| Formula | System | Functional | Remark | Result |
|---|---|---|---|---|
| bare Ru(0001) | reaction AlMe2(OiPr) → AlMe(OiPr)* + Me* (AlMe2(OiPr) = isopropoxodimethylaluminium) at a full inhibitor layer of acetic acid (bound by AcOH → C2H3O2* + ½ H2; 7.6 per nm²), less one molecule per cell,, 1.57 nm² cell | optB88-vdW//r2SCAN+rVV10 | not checked against measurements | adsorbed-product state energy with respect to the isolated reactants -1.68 eV |
| clean Mo(110) surface | reaction Hhfac → hfac* + H* (by O-H scission; Hhfac = hexafluoroacetylacetone (enol)), 1.12 nm² supercell | r2SCAN+rVV10 | not checked against measurements | ΔE$_{rxn}$ (separated reactants → adsorbed products, surface annealed) -5.06 eV |
| Si$_{0.5}$Ge$_{0.5}$(100)-(2×1) with one F per dimer atom | etch step (*Ge)2(*SiF)GeF + H(g) → (*Ge)(*SiF)GeHF + *Ge• (H• breaking the Ge-Ge back bond), 1.22 nm² surface cell | HSE06-D3(BJ)//r2SCAN+rVV10 | not checked against measurements; its electronic state is in doubt; one random arrangement of the alloy | E(product) − E(separated reactants) -1.06 eV; ΔE$_{rxn}$ (separated reactants → product, most favourable site found) -1.15 eV |
| otherwise clean Si(001)-2×1 with rebonded SB steps | reaction H* + H* → H2(g) (recombinative desorption) at two neighbouring rebonded atoms at a step's foot (Si-H and Si-H), 4.73 nm² cell | r2SCAN+rVV10 | not checked against measurements; a structure isn't fully relaxed; other bonds change too; the steps were kept buckled, though a level form with spins is lower in some methods | reaction energy ΔE$_r$ to the isolated products 2.30 eV |
| a-SiO$_2$ with a surface OH coverage of 4.1 per nm² | reaction [C4H12NSi]* + Ru(chd)(CO)3 → [C4H12NSi]Ru(chd)(CO)2* + CO (Ru(chd)(CO)3 = tricarbonyl(1,3-cyclohexadiene)ruthenium) at a full inhibitor layer of bis(dimethylamino)dimethylsilane (bound by SiMe2(NMe2)2 + H* → SiC4H12N* + C2H7N; 2.1 per nm²), less one molecule per cell,, 1.45 nm² supercell | HSE06-D3(BJ)//r2SCAN+rVV10 | not checked against measurements; one patch of a glass that a learned potential made; the reference layer relaxed to a lower form; the slab has a lower form | adsorbed-product state energy with respect to the isolated reactants 0.56 eV; ΔE$_r$ for non-interacting reactants going to non-interacting products 0.72 eV |
| amorphous Si3N4 with 4.3 NH2 and 4.3 NH per nm² | reaction N-H* + Hf(OtBu)4 → N-Hf(OtBu)3* + tBuOH (Hf(OtBu)4 = tetrakis(tert-butoxo)hafnium) at a full inhibitor layer of butanal (bound by butanal → C4H8O*; 0.9 per nm²), 1.16 nm² cell | HSE06-D3(BJ)//r2SCAN+rVV10 | not checked against measurements; its edge-sharing tetrahedra may be unusually reactive; one patch of a glass that a learned potential made; the slab has a lower form | adsorbed-product state energy with respect to the isolated reactants -1.41 eV |